Computed values

LAK ΔSCF on r2SCAN geometries gives a hydroxyl's O at interstitial H (charge +1) in amorphous In-Ga oxide (In:Ga = 1:2) (remark: a learned potential made the glass; without the cell's charged background, about 0.2 eV higher per unit of positive charge; some sites include a lasting rearrangement of the glass) a core-level O 1s binding-energy shift (relative to its element's mean in the defect-free film, mean over 8 sites) of 1.17 eV, a core-level O 1s binding-energy shift (relative to its element's mean in the defect-free film, lowest of 8 sites) of 0.72 eV and a core-level O 1s binding-energy shift (relative to its element's mean in the defect-free film, highest of 8 sites) of 1.72 eV. HSE06 hybrid DFT predicts that a S$_{O}$ center in bixbyite indium(III) oxide (neutral) has a distance from S to In (the nearest In) of 2.35 Å, a stretching force constant between S and In (the nearest In) of 10.9 eV/Å², a distance from S to In (the 2nd nearest In) of 2.41 Å, a stretching force constant between S and In (the 2nd nearest In) of 8.2 eV/Å², a distance from S to In (the 3rd nearest In) of 2.43 Å and a stretching force constant between S and In (the 3rd nearest In) of 7.7 eV/Å². r2SCAN meta-GGA gives an O atom (bonded to 2 In and 2 Ga at 1.96 to 2.31 Å) in indium gallium oxide (amorphous, 1 In per 1 Ga) (defect-free, quenched sample 2) (remark: such values missed their lab check; a learned potential made the glass) a quadrupole coupling C_Q of ¹⁷O of -0.69 MHz and a field-gradient asymmetry η of 0.26. PBE0-D3(BJ)//ωB97X-D3(BJ) predicts that the gas-phase dissociation RuCpCl(CO) → RuCpCl + CO (remark: not checked against measurements) has a bond dissociation energy at 0 K of 1.66 eV. r2SCAN meta-GGA predicts that the 9 O atoms (those within 4 Å of the defect) at interstitial H (charge -1; as H on metal; nearest metals In at 1.9 Å, In at 2.0 Å, Ga at 3.2 Å, Ga at 3.3 Å and Ga at 3.4 Å) in a-InGaZnO$_{4}$ (remark: not checked against measurements; a learned potential made the glass; usually not the lowest form at this charge; includes a lasting rearrangement of the glass; without the cell's charged background, about 0.2 eV higher per unit of positive charge) has a mean initial-state O 1s binding-energy shift (relative to the same atoms without the defect) of -0.11 eV. DFT (PBEsol) predicts that the band of the antisymmetric Mo-F stretch of F bonded to Mo (mixed with the wag of NH2 bonded to Si; motion of the slab's own bonds; 5 modes per cell) at the reacting site before the step N-MoF5* + NH3 → N-MoF4(NH2)* + HF (earlier: MoF6 binds at N-H and loses F as HF; one surface proton had also moved) on β-Si$_{3}$N$_{4}$(0001) with 6.0 NH$_{2}$/nm² and 6.0 NH/nm² (1.5 nm² cell) has a mean length of the stretching bonds of 1.898 Å. scalar-relativistic ωB97M-V gives a single gas-phase pair of neutral Sc and Bi atoms (lowest electronic state found, head-on collision, by centre-of-mass energy) (remark: not checked against measurements; lacks spin-orbit coupling, which matters here) a distance of closest approach (at 1 eV) of 2.111 Å, a distance of closest approach (at 3 eV) of 1.991 Å, a distance of closest approach (at 10 eV) of 1.769 Å, a distance of closest approach (at 30 eV) of 1.500 Å and a distance of closest approach (at 100 eV) of 1.182 Å. PBEsol on rescaled r2SCAN geometries gives a freestanding 3.02-nm-thick (0001)-oriented thin film of osmium (P6$_{3}$/mmc, hexagonal) (14 atomic layers) a density of states at the Fermi level of 0.628 states/(eV atom).